| Formula | Symmetry | Case | Method | Remark | Result |
|---|---|---|---|---|---|
| triclinic Ag2Mg2In2TeSe5 | P1 | - | HISS+SOC | - | effective mass of electrons 0.16 m0 |
| NaHSe | P21/m | - | AM05 | - | wavenumber of the lowest-lying optical phonon at the Brillouin zone centre (negative if imaginary) 56.87 cm-1 |
| HgSnF6 | R-3 | - | r²SCAN | doubtful: two programs disagree under PBEsol | Δn (n_e − n_o) 0.035 |
| SrCa2Zn | P4/mmm | - | OFR2 | - | V/N 35 Å^3/atom |
| hexagonal Hf5ZrO6 | P-6 | under +3% shear between [1-100] and [0001] | GGA-PBEsol | - | density of states within about 0.4 eV of the Fermi energy 0.066 states/eV per atom; E(ε) − E(0) 5.060 meV per atom; tangential stress 4.384 GPa |
| As3AlN3Sb | Cm | - | r²SCAN | without LO-TO splitting | highest phonon wavenumber at q = 0 (without LO–TO splitting) 795 cm-1 |
| hexagonal ScTe | P-6m2 | - | GGA-PBEsol | - | basal-plane resistivity scaling figure of merit (ρ_0λ) 11.31 10⁻¹⁶ Ω m²; c-axis resistivity–mean free path product 13.68 10⁻¹⁶ Ω m² |
| SiSn | P63mc | -1.5% biaxial strain in the (0001) plane | GFN1-xTB (tight binding) | without LO-TO splitting | highest phonon wavenumber at q = 0 (without LO–TO splitting) 369 cm-1 |